First-principles data

According to hybrid DFT (HSE06), BiZr (P2_13) has a lowest zone-centre optic mode frequency (negative when imaginary) of 76.34 cm-1.
At the DFT (r2SCAN) level, Sc2NiGaO6 (R3) shows a density of 4.983 g cm⁻³, a mean nearest-neighbour (NN) spacing of 1.972 Å, a lattice parameter a of 5.158 Å, a cell length c of 13.64 Å and a ⟨dNN⟩ (Ga site, 6-fold coordination) of 2.004 Å.
According to mTASK, Pd3Ge4 (C2/m) has a N(E) within ~0.2 eV of EF of 0.295 states/eV per atom.
According to DFT-LDA, CoRhSr2Si2 (P-4m2) has a N(E) within ~0.2 eV of EF of 0.520 states/eV per atom.
At the vdW-DF-C09 level, HfNb2MoC4 (C2/m) (-0.75% uniaxial strain along [001]) shows a N(E) within ~0.2 eV of EF of 0.420 states/eV per atom, an E_strained − E_unstrained of 0.814 meV atom⁻¹ and a uniaxial stress (tension positive) of -3.223 GPa.
According to DD-r2SCANH, SbNO2F6 (Cmmm) has a strong-absorption edge at α = 10 × 10⁴ cm⁻¹ of 10.68 eV, a reflectivity at 589 nm of 2.538 %, a real refractive index (589 nm) of 1.379, an Im(ñ) at 589 nm of 0.000, a real refractive index (193 nm) of 1.427 and an Im(ñ) at 193 nm of 0.000.
At the DFT (PBEsol) level, AuRhCr (P4/nmm) (remark: not the ground state; doubtful) shows a N(E) within ~0.2 eV of EF of 1.074 states/eV per atom.
According to DFT (r2SCAN), Rh5VNb4 (P4/mmm) (-0.75% biaxial strain in the (001) plane) has a N(E) within ~0.2 eV of EF of 0.858 states/eV per atom and a direction-averaged in-plane stress σip (positive for tension) of -2.855 GPa.
At the DFT (PBEsol) level, Cu3TaZr2 (P4/mmm) (remark: without LO-TO splitting) shows a highest optical phonon frequency at Γ of 182 cm-1.
At the DFT (PBEsol) level, VNbLi2S4 (P-6m2) shows an electron effective mass of 0.88 m₀.
At the rev-vdW-DF2 level, C3H20N4Te10 (Fmm2) shows a calculated band gap Eg of 0.48 eV.
At the DFT (r2SCAN) level, Ru3Ni2 (Immm) shows a volume of 12.4 Å³ per atom.
At the GAM level, Mo6WTa2 (C2/m) (+2% uniaxial strain along [001]) shows a calculated band gap Eg of 0.00 eV.
According to r2SCAN+rVV10, FeGeO2 (P4/nmm) (remark: not the ground state) has a total magnetic moment per atom of 1.00 μB per atom.
At the mBJ level, Sc2Ge2O7 (C2/c) (on the lattice of Al2Ge2O7) (remark: doubtful) shows a hole effective mass (harmonic mean over directions) of 3.304 m₀.
At the DFT (PBEsol) level, La2SiO5 (lanthanum oxyorthosilicate) (C2/c) (-1.5% biaxial strain in the (001) plane) shows an electron effective mass of 0.71 m₀.
According to DFT (r2SCAN), Ga2InSb3As6 (P3m1) has a N(E) within ~0.4 eV of EF of 0.303 states/eV per atom.
According to DFT (PBEsol), YSeO3F (P-1) has a strong-absorption edge at α = 10 × 10⁴ cm⁻¹ of 4.606 eV, a reflectivity at 589 nm of 9.507 %, a real refractive index (589 nm) of 1.892, an Im(ñ) at 589 nm of 0.000, a real refractive index (193 nm) of 1.997 and an Im(ñ) at 193 nm of 0.603.
According to DFT-LDA, RuMo (Pm-3m) has a volume of 14.3 Å³ per atom.
According to rev-vdW-DF2, AsFI2 (Cm) (remark: doubtful) has a hole effective mass (harmonic mean over directions) of 0.474 m₀.
At the HSEsol level, MgLiBN2 (I-4m2) shows a calculated minimum vertical band gap of 4.582 eV, a hole effective mass (harmonic mean over directions) of 1.083 m₀, an arithmetic mean of the Voigt and Reuss shear moduli of 26.72 GPa, a Hill Young's modulus EH of 72.97 GPa, a second-order elastic constant C11 of 124.4 GPa and a second-order elastic constant C12 of 56.79 GPa.
At the hybrid DFT (HSE06) level, Ag3RhLi4 (R-3m) shows a volume of 14.5 Å³ per atom.
At the PET-OMat-S (machine-learned potential) level, HfGdN2 (R-3m) shows a bulk modulus B0 of 191 GPa.
At the hybrid DFT (HSE06) level, NbSrNO2 (Ima2) (at 15 GPa) shows a distance from O to its farthest first-shell neighbor of 1.974 Å and a ΔV/V of -8.140 %.
At the DFT-LDA level, PuGaSn (P6/mmm) shows a total magnetic moment per atom of 1.86 μB per atom.
According to DFT (PBEsol), In4BP5 (R3m) (on the lattice of Ga4BP5) has a N(E) within ~0.2 eV of EF of 0.072 states/eV per atom.
According to MEAM (force field), Ni6CoFe (Cmcm) (+1% biaxial strain in the (010) plane) has a volume of 11.2 Å³ per atom.
According to DFT (PBEsol), SnZnPb2Te4 (P2/m) has a formation energy per atom of -0.26 eV atom⁻¹.
According to PET-OMat-S (machine-learned potential), AlMo4GeC2 (P-6m2) (on the lattice of Nb4AlGeC2) has an arithmetic mean of the Voigt and Reuss shear moduli of 52.59 GPa, a Hill Young's modulus EH of 136.2 GPa, a second-order elastic constant C11 of 185.9 GPa, a second-order elastic constant C12 of 63.32 GPa, a second-order elastic constant C13 of 87.93 GPa and a second-order elastic constant C33 of 145.3 GPa.
According to HSE12s, Sn2AuPd9 (P-3m1) has a N(E) within ~0.4 eV of EF of 0.315 states/eV per atom.
According to hybrid DFT (HSE06), Al2In3As2Sb3 (Cm) (+1% biaxial strain in the (001) plane) has a calculated minimum vertical band gap of 0.774 eV, an E_strained − E_unstrained of 1.736 meV atom⁻¹ and a direction-averaged in-plane stress σip (positive for tension) of 0.927 GPa.
According to hybrid DFT (HSE06), GaAlCa2N2 (P4mm) (on the lattice of Ca2InGaN2) (remark: doubtful: the k-mesh, or the interpolation on it, may be too coarse) has a N(E) within ~0.2 eV of EF of 0.109 states/eV per atom.